First-principles data

C<sub>6</sub>H<sub>8</sub>Cl<sub>2</sub>N<sub>2</sub>Ni (P2/c) | HSE06 | electron effective mass m*: 2.06 m_0
Ti3SnO8 (P2), +1.5% uniaxial strain along [100] | rigid-ion Morse (force field) | average volume per atom: 10.8 Å³/atom
Rh<sub>4</sub>NiCu<sub>5</sub> (P3m1), -1% biaxial strain parallel to (0001) | GGA-PBEsol | average volume per atom: 12.2 Å³/atom
Zr<sub>3</sub>Ti<sub>3</sub>N (P1), at a pressure of 6 GPa | r²SCAN | unit-cell parameter a: 4.871 Å | b: 5.158 Å | cell length c: 5.418 Å | mass density: 5.925 g/cm^3 | mean nearest-neighbour distance: 2.130 Å | shortest bond length from Zr to its first coordination sphere: 2.200 Å
K<sub>2</sub>Li<sub>2</sub>HfS<sub>4</sub> (C2/m), +3.38% [010]/[001] shear strain | HSE06 | theoretical band gap: 2.46 eV
C<sub>28</sub>H<sub>10</sub>F<sub>8</sub>Se<sub>4</sub> (P2<sub>1</sub>/c) | HSE06+D3 | electron effective mass m*: 4.05 m_0
Pb<sub>2</sub>CdS<sub>2</sub>Se (Imm2) | GGA-PBEsol (remark: doubtful) | mean high-frequency relative permittivity: 15.88 | long-wavelength refractive index n<sub>∞</sub> averaged over polarisation directions: 3.985
NiAs-type magnesium telluride (P6<sub>3</sub>/mmc), +0.5% axial strain in the [1-100] direction | r²SCAN | electron effective mass m*: 0.29 m_0
Cr<sub>4</sub>Fe<sub>2</sub>PtNi<sub>3</sub> (P4mm) | GGA-PBEsol (remark: doubtful) | formation energy from the elements: 0.13 eV atom⁻¹
CaSc<sub>2</sub>Zn<sub>6</sub> (P6/mmm) | MACE-MPA-0 (machine-learned potential) (remark: without LO-TO splitting) | highest-frequency Γ mode without LO–TO splitting: 190 cm⁻¹
Fe2Ni3Ge (P-3m1), at 3 GPa | r²SCAN | electronic density of states near the Fermi level (within about 0.4 eV): 0.678 states/eV per atom | spin polarization around the Fermi energy: -48.58 % | largest atomic spin magnetic moment: 2.930 μ_B
SrSbS<sub>4</sub> (P-1), +3% biaxial strain parallel to (001) | HSE06 | theoretical band gap: 1.88 eV